r2SCAN shifted to the HSE06 gap gives CsB3H8 (Cmcm) a direct optical absorption onset E_onset at 1 μm⁻¹ of 7.42 eV, a theoretical absorption onset energy minus bandgap of 0.27 eV, a direct optical absorption onset E_onset at 10 μm⁻¹ of 7.52 eV, an α_dir(589 nm) of 0.00 per μm and a theoretical maximum power conversion efficiency of a 0.5 μm thick solar cell from direct absorption of 0.0 %. r²SCAN predicts that Sc2NiGe2 (P4/mbm) has a L* of 75, a CIELAB a* of -1, a b* (CIELAB color) of 1 and a C* of 1. r2SCAN+rVV10 predicts that GaCm3Br3 (Pm-3m) has a magnitude of the Cm spin magnetic moment with spin-orbit coupling of 6.66 μ_B. r²SCAN gives Ba3CdRu2O9 (P63/mmc) a Ru–O nearest-neighbor distance of 1.89 Å, a Cd–O nearest-neighbor distance of 2.22 Å and a Ba–O nearest-neighbor distance of 2.95 Å.